First-principles data

## Rh(CO)3⁻ + I dissociation channel of electron attachment to an isolated RhI(CO)3 molecule
B2GP-PLYP-D3(BJ)//ωB97X-D3(BJ) results
remark: not checked against measurements
thermochemical threshold Eth(0 K): 0.05 eV

## gas-phase dissociative ionization e⁻ + InH(NEtMe) → In(NEtMe) + H⁺ + 2 e⁻
PBE0-D3(BJ)//ωB97X-D3(BJ) results
remark: not checked against measurements
thermochemical threshold Eth(0 K): 14.69 eV

## the gas-phase dissociative ionization e⁻ + SiFCl2Br → SiFClBr⁺ + Cl + 2 e⁻
r2SCAN-D4//ωB97X-D3(BJ) results
remark: not checked against measurements
thermochemical threshold Eth(0 K): 12.77 eV

## Al(SH)⁻ + H dissociation channel of electron attachment to an isolated AlH(SH) molecule
r2SCAN-D4//ωB97X-D3(BJ) results
remark: not checked against measurements
thermochemical threshold Eth(0 K): 1.52 eV

## IrF2(NH2) + F⁺ + 2e⁻ channel in the electron ionization of gas-phase IrF3(NH2)
B2GP-PLYP-D3(BJ)//ωB97X-D3(BJ) results
remark: not checked against measurements
thermochemical threshold Eth(0 K): 20.80 eV

## the gas-phase ion-pair formation e⁻ + MoO2(OEt) → MoO2⁻ + OEt⁺ (rearranged) + e⁻
r2SCAN-D4//ωB97X-D3(BJ) results
remark: not checked against measurements
thermochemical threshold Eth(0 K): 8.84 eV

## the gas-phase dissociative ionization e⁻ + IrOF → IrF + O⁺ + 2 e⁻
ωB97M-V//ωB97X-D3(BJ) results
remark: not checked against measurements; includes a large, rough spin-orbit shift
thermochemical threshold Eth(0 K): 19.29 eV

## the gas-phase dissociative ionization e⁻ + GaMe2(SiH3) → GaMe(SiH3) + CH3⁺ + 2 e⁻
B2GP-PLYP-D3(BJ)//ωB97X-D3(BJ) results
remark: not checked against measurements
thermochemical threshold Eth(0 K): 12.85 eV